First-principles data

Within r²SCAN, Cu6CeO8I in Fm-3m is found to have a net magnetization of 0.06 Bohr magnetons per atom.
MnSbS2Cl in C2/m was studied in r²SCAN, where its net magnetization equals 0.00 Bohr magnetons per atom.
Within r²SCAN, PtNbTi2N in P4/mmm is found to have a net magnetization of 0.18 Bohr magnetons per atom.
ScFeIn2 in Cmcm was studied in r²SCAN, where its net magnetization equals 0.54 Bohr magnetons per atom.
Within r²SCAN, GaCr2N MAX phase is found to have a net magnetization of 0.00 Bohr magnetons per atom.
CoFeP in P-62m was studied in r²SCAN, where its net magnetization equals 0.74 Bohr magnetons per atom.
InCo2Zr2 in Cmmm was studied in r²SCAN, where its net magnetization equals 0.00 Bohr magnetons per atom.
Within r²SCAN+rVV10, BaCoGa in P4/nmm is found to have a net magnetization of 0.14 Bohr magnetons per atom.